At the r2SCAN meta-GGA level, a nickel substitutional on aluminum in ordered Ga0.25Al0.75P (P-43m, cubic) (ordered alloy) shows a Q_Bader(Ni), q = 0 of 0.47 e, a Q_Bader(Ni), q = -1 of 0.46 e and a Q_Bader(Ni), q = -2 of 0.27 e.

At the harmonic transition-state theory on r2SCAN+rVV10//rev-vdW-DF2 level, the reaction SiH3Cl* → SiH3* + Cl* on Si-terminated Mo3Si(110) precovered with 17.0 O per nm² (1.35 nm² cell) (remark: the same calculation in rev-vdW-DF2 missed its lab check on clean surfaces' barriers; the layer has a lower arrangement that the search missed; the barrier may be too high, as the path starts above the reactants' lowest state; the surface itself rearranges; counts from the reactant's rearranged layer; the top may be too high, as its layer is in a higher form than the reactant's; the search may have missed a lower arrangement of the layer; may include a further rebuilding of the surface) shows a base-10 logarithm of the reaction probability per incident gas molecule at 300 °C, if not blocked by the layer of -27.8.

According to PBEsol molecular dynamics, one impact of a neutral 25 eV Ar atom on SiO2 in the α-cristobalite phase with 4.9 F atoms per nm² on its (101) facet (normal incidence, aimed 0.1 Å from the highest Si atom, on a line passing 0.72 Å from an F 1.3 Å above the top and 0.10 Å from an Si 0.1 Å below the top, slab at 0 K) (remark: not checked against measurements; one trajectory, not a mean) has a final translational energy E_f of scattered Ar of 1.88 eV and a fraction of incident energy retained by the reflected Ar of 7.5 %.

At the DD-PBE0 on HSE06 geometries level, the carbon–sulfur complex (C_N–S_N) in c-BN (charge +1, spin 1/2, about Cs symmetry, nucleus: N with 4 B at 1.55 to 1.58 Å, 2.56 Å from the atom with the most spin) shows an isotropic ¹⁴N hfcc of 7.49 MHz, a dipolar hyperfine coupling T of ¹⁴N (A∥ = A_iso + 2T) of 4.08 MHz, a ¹⁴N NQCC of 0.52 MHz and a Voronoi spin population of the atom of 0.063 electrons.

At the HSE06 hybrid DFT level, chlorine interstitial migration in InP (path: the lowest for long-range travel, charge -1) (remark: the same calculation in r2SCAN missed its lab check) shows a ΔP_min, lowest principal value of the transition-state elastic dipole tensor less the orientational average of the ground-state one (P > 0 for expansion) of -2.6 eV, an intermediate principal value of the saddle-point elastic dipole tensor relative to the orientation-averaged ground state (positive = expansive) of -0.7 eV and a maximum eigenvalue of the elastic dipole difference P_saddle − ⟨Pgs⟩, with ⟨ ⟩ the average over orientations (positive = expansive) of 7.4 eV.

At the PBE0-D3(BJ)//ωB97X-D3(BJ) level, gaseous RhF3 shows a singlet–triplet energy difference (singlet minus triplet) of 49.6 kJ/mol.

At the RPBE on r2SCAN geometries level, amorphous TiB2 with one added Sn atom (relaxation started from the biggest holes in the network, averaged over sites) (remark: the same calculation in r2SCAN missed its lab check; a learned potential made the glass; an estimate, as the glass settled further at some sites; the glass settled further at some sites; single hops understate the barrier to diffusion) shows an E_sol at the saddle point of the easiest hop, referenced to bulk Sn of 4.48 eV.

According to optB88-vdW on rev-vdW-DF2 geometries, an ordered monolayer of the thiol C4H10S (R-SH → RS* + ½ H2, R = butyl) on bare (110)-oriented RuAl surface (3.19 × 10¹⁴ molecules/cm², 2 per cell) (remark: not checked against measurements; r2SCAN+rVV10's magnetism here may be an artefact) has an energy of reaction per attached molecule starting from the unfunctionalised substrate and the gas (negative if downhill) of -2.45 eV.

According to HSE06-D3(BJ)//r2SCAN+rVV10, the reaction In* + N2H4(g) → In(N2H4)* at a top In atom (originally bonded to 6 F) on InF3 surface with (01-12) orientation (simulation cell with a 1.17 nm² cross-section parallel to the surface) (remark: not checked against measurements) has a ΔE_uptake of the ligand of -1.45 eV.

According to transition-state theory with Eckart tunneling on ωB97M-V//ωB97X-D3(BJ), the gas-phase reaction Rh(C2H4)(acac) + CH3OH → RhH(C2H4)(CH3O)(acac) (acac: acetylacetonate) (remark: this method missed its lab check on rates; may be far slower at low pressure) has a log₁₀ reaction probability per collision (100 °C, high-pressure limit) of -7.6, a log₁₀ reaction probability per collision (200 °C, high-pressure limit) of -7.2, a log₁₀ reaction probability per collision (300 °C, high-pressure limit) of -6.9 and a log₁₀ reaction probability per collision (400 °C, high-pressure limit) of -6.7.

According to HSE06 hybrid DFT, K on La's site in hexagonal La2O3 (P-3m1) (remark: r2SCAN misplaces the host's 4f levels; the host's gap may be too narrow) has a (0/-2) level relative to the valence band maximum of 1.17 eV and a (0/-2) level's depth below the conduction band minimum of 4.07 eV.

At the TASK on r2SCAN geometries level, heavily P-doped ZnO (P6₃mc) at a doping level of 5.9×10²⁰ cm⁻³ (1.39% of Zn replaced) (periodic impurity array (q = 0), undoped r2SCAN latt. params., site sym. 3m, w/o SOC) (remark: not checked against measurements) shows a v_doped/v_undoped (band velocity at the Fermi surface, supercell folding corrected) of 0.99, a spectral weight of the band crossing EF after unfolding of 94 %, a P contribution to the band at the Fermi level of 0.4 % and a projection of the pristine host band onto the atom the dopant replaces, at the Fermi surface of 0.6 %.

According to DFT (PBEsol), Ta at the Σ19 (331)[1-10] symmetric tilt grain boundary in fcc Cu (one solute atom per 1.11 nm²) (remark: only its sign in r2SCAN was checked against measurements) has a Rice-Wang strengthening energy per solute atom (positive = strengthening, negative = embrittling), solute in its most stable site on either fracture surface of 0.19 eV.

At the r2SCAN ΔSCF on r2SCAN+rVV10 geometries level, a surface Zr atom (bonded to 6 O, and to N of the adsorbate; 1.5 Å below the adsorbate-free surface's top heavy atom) beside the adsorbed product of the step O-Zr(NMe2)3* → O-Zr(NMe2)(NMeCH2)* + HNMe2 (earlier: Zr(NMe2)4 binds at O-H and loses NMe2 as HNMe2) on hydroxyl-covered monoclinic ZrO2(-111) with a bridging OH density of 4.5 × 10¹⁴ cm⁻² (at a coverage of 0.75/nm²) (remark: its lab check passed, but had no case like this; the product may have lower forms; less sure for a transition metal in a compound) shows a Zr 3d5/2 CLS relative to the substrate component of -0.07 eV, a Zr 3d5/2 CLS in the initial-state approximation, relative to the substrate peak of -0.06 eV and a final-state contribution to the Zr 3d5/2 core-level shift relative to the substrate peak of -0.01 eV.

According to r2SCAN+rVV10, H impurity at the coincidence-matched Mo(110)/bilayer-graphene heterointerface (one solute atom per 1.12 nm², matched at 16:22 surface cells, rotated by 6.2°, graphene strained by -0.1% and -2.6%) (remark: not checked against measurements; an idealized interface, with no sites tried inside the graphene) has an E_seg at the most stable segregation site, relative to an interstitial site in bulk Mo (negative if bound) of -1.04 eV.

According to a mean-field microkinetic model on r2SCAN+rVV10//rev-vdW-DF2 (worse than guessing on published processes), NiAl thermal ALD (Ni(Me-amd)2/purge/AlH(CH3)2/purge) on the Al-terminated (100) surface of NiAl (doses: 10 Pa for 2 s then 100 Pa for 10 s, with 5 s purges, Me-amd: N,N'-dimethylacetamidinate) (remark: this model missed its lab check; growth from the precursor alone may be false; the precursor already loosens a ligand as it lands; the model has no sink for the precursor's carbon, so any that stays limits growth; saturation is unsure, as dense layers rebuild the surface; the cycles deposit an excess of the co-reactant's metal, off the film's composition, with solid AlN favoured; the co-reactant alone keeps depositing its own metal; not yet steady) has a net Al growth per cycle at 300 °C of 140000 atoms/nm² and a net Ni growth per cycle at 300 °C of 4.3 atoms/nm².